Simulation summary

| Crystal | Space group | Case | Method | Remark | Result |
|---|---|---|---|---|---|
| InGaZnO4 | P2/m | Li on Zn's site next to interstitial H, Ga and Zn ordered in rows, charge 0, C1 symmetry, local vibrational mode: the 2nd highest of 3, a bend or wag of H across its bond to O | RPBE at r²SCAN's lattice | - | harmonic wavenumber 1238 cm-1 |
| amorphous indium gallium zinc oxide with an atomic ratio of In:Ga:Zn = 1:3:2 | - | In atom (bonded to 6 O; 3.90 Å from the defect) at an O vacancy holding one H (charge -1; as H on metal; the missing O was bonded to 1 In, 1 Ga and 2 Zn; nearest metals Ga at 1.5 Å, Zn at 1.9 Å, Zn at 2.6 Å, In at 2.7 Å and Ga at 3.6 Å) | r2SCAN meta-GGA | such values missed their lab check, which had only other elements; a learned potential made the glass; it may ionize in a larger cell; metals trap two of the electrons, and in HSE06 such forms are almost never as stable as charge +1 | quadrupole coupling C_Q of ¹¹⁵In 252 MHz; field-gradient asymmetry η 0.77 |
| the gas-phase abstraction Cu(acac)2 + H → Cu(CH3C(O)CHC(CH2)O)(acac) + H2 | - | acac: acetylacetonate | transition-state theory with Eckart tunneling on r²SCAN-D4//ωB97X-D3(BJ) | not checked against measurements | log10 of the rate constant in cm³ molecule⁻¹ s⁻¹ (100 °C, high-pressure limit) -10.5; log10 of the rate constant in cm³ molecule⁻¹ s⁻¹ (200 °C, high-pressure limit) -10.4; log10 of the rate constant in cm³ molecule⁻¹ s⁻¹ (300 °C, high-pressure limit) -10.3; log10 of the rate constant in cm³ molecule⁻¹ s⁻¹ (400 °C, high-pressure limit) -10.2 |
| clean TiN(100) | - | reaction RuCp2 → C10H9Ru* + H* (by C-H scission, with the H going to the surface's N; RuCp2 = bis(cyclopentadienyl)ruthenium) at a full inhibitor layer of bis(dimethylamino)dimethylsilane (bound by SiMe2(NMe2)2 → SiC4H12N* + C2H6N*; 1.1 per nm²), 1.78 nm² surface unit cell, gas-phase pressure of 10 Pa | transition-state theory on rev-vdW-DF2//r²SCAN+rVV10 | not checked against measurements; its electronic state is in doubt; with estimated vibrations | log10 of the rate constant of the reaction from the adsorbed state in s⁻¹ (250 °C) -1.4 |
| Si3N4 (trisilicon tetranitride) | - | struck N lattice atom, β-Si3N4 structure, single trajectory of a PKA given 17.2 eV, initially on a threefold axis and coordinated by 3 Si, 182-atom supercell, T = 0 K, recoil direction [0.03 -0.27 0.24 1], 41° from the direction to a bonded neighbor, impact parameter 0.9 Å with the N atom 2.7 Å ahead | r²SCAN molecular dynamics | - | kinetic energy of the struck atom (at 2.99 fs) 13.95 eV; kinetic energy of the struck atom (at 3.8 fs) 12.23 eV; kinetic energy of the struck atom (at 5.6 fs) 9.08 eV; kinetic energy of the struck atom (at 7.67 fs) 7.63 eV; kinetic energy of the struck atom (at 12.47 fs) 3.91 eV; kinetic energy of the struck atom (at 17.65 fs) 2.48 eV |
| individual Cu adatom on Rh(111) in the presence of 0.25 ML of coadsorbed C | - | - | transition-state theory on PBEsol | not checked against measurements; the added element's arrangement is assumed | rate per path of hopping in the easiest direction (25 °C) 100000 s⁻¹; rate per path of hopping in the easiest direction (100 °C) 3.2e+06 s⁻¹; rate per path of hopping in the easiest direction (250 °C) 1.7e+08 s⁻¹; rate per path of hopping in the easiest direction (400 °C) 1.5e+09 s⁻¹ |
| Si(111), with one H on each top Si atom | - | etch step (*Si)SiF3 + HCl(g) → *SiH + SiClF3(g) (HCl breaking the last Si-Si back bond), 1.15 nm² cell | r²SCAN+rVV10 | its k-points omit Γ, so the gap may be too wide | highest occupied level of the slab (before the step, relative to vacuum) -5.49 eV; lowest unoccupied level of the slab (before the step, relative to vacuum) -4.06 eV; highest occupied level of the slab (after the step, with any gaseous product gone, relative to vacuum) -5.05 eV |
| the gas-phase dissociation SiH(OEt)3⁺ → Si(OEt)3⁺ + H | - | - | ωB97M-V//ωB97X-D3(BJ) | not checked against measurements | dissociation energy at 0 K 0.38 eV |
| WF⁺ formation from gas-phase WSF (e⁻ + WSF → WF⁺ + S + 2e⁻) | - | - | ωB97M-V//ωB97X-D3(BJ) | not checked against measurements | thermochemical threshold energy at 0 K 13.56 eV |
| clean NiAl(110) | - | reaction H2 → H* + H*, 0.92 nm² surface unit cell, gas-phase pressure of 10 Pa | transition-state theory on rev-vdW-DF2//r²SCAN+rVV10 | r2SCAN+rVV10 missed its lab check on barriers | Arrhenius activation energy of the reaction from the adsorbed state (250 °C) 0.06 eV; log10 of the rate constant of the reaction from the adsorbed state in s⁻¹ (250 °C) 12.3; log10 of the reverse rate constant in s⁻¹ (250 °C) 6.2; log10 of the reaction probability per collision (250 °C) -3.7 |
| WSi2 (tungsten silicide) | #139 | free-standing wire, 1.28 nm across and running along [001],, wire stoichiometry W25Si50, 75 atoms in the 1D unit cell | r2SCAN meta-GGA | - | density of states at the Fermi level 0.365 states/(eV atom) |
| zinc-blende aluminum monophosphide | #216 | O_i | r2SCAN meta-GGA | - | distance from the O atom to its nearest neighbour, Al (charge -2) 1.96 Å |
| isolated slab with 8 metal-atom layers built from bulk ferroelectric Pca21 ZrO2 in the (011) orientation | - | polarization axis c, -1.5% applied biaxial strain, 1 OH⁻ bound to the positively poled surface and as many H⁺ to the negatively poled one per 37 Å² cell | HSE06 on r²SCAN+rVV10 geometries | not checked against measurements | surface energy (mean of both faces, relative to the equally strained crystal and free H2O at 0 K) 1.0 J/m2; energy relative to the bulk monoclinic (P21/c) phase without strain and free H2O at 0 K 370.8 meV per cation; energy of the equally strained crystal that it was cut from relative to the bulk monoclinic (P21/c) phase without strain 77.4 meV per cation |
| gas-phase dissociative electron attachment e⁻ + Si(O)Me2 → SiMe2⁻ + O | - | - | B2GP-PLYP-D3(BJ)//ωB97X-D3(BJ) | not checked against measurements | thermochemical threshold energy at 0 K 6.19 eV |
| wurtzite GaN with 8.33% Be and 8.33% Ge on the cation sublattice | - | zero external stress, random alloy modelled by one Ga40Be4Ge4N48 SQS | r²SCAN+rVV10 | - | mean Born effective charge of N (perpendicular to c) -2.60 e; mean Born effective charge of N (along c) -2.73 e |
| quartz (silicon(IV) oxide) | #154 | nearest-neighbor As_Si–N_O pair, charge -1, spin 1/2, about C1 symmetry, nucleus: O with 1 Si at 1.60 Å and 1 As at 1.86 Å, 1.86 Å from the atom with the most spin | r²SCAN on HSE06 geometries | this charge is never the stable one | quadrupole coupling eQVzz/h of ¹⁷O -5.12 MHz; net spin on the atom (in its Voronoi cell) 0.202 electrons |